DFT results

Ta3Ru4Zn in R-3m
functional: PET-OMat-S (machine-learned potential)
elastic stiffness coefficient c44: 73.55 GPa
Poisson's ratio (Voigt–Reuss–Hill average): 0.335
polycrystalline longitudinal elastic wave velocity vl: 5.046 km s⁻¹
polycrystalline shear wave velocity: 2.512 km s⁻¹
θD from the mean sound velocity: 337.3 K

H3PO4 in #8, at 4 gigapascals
functional: DD-RSH-CAM
calculated energy band gap: 11.03 eV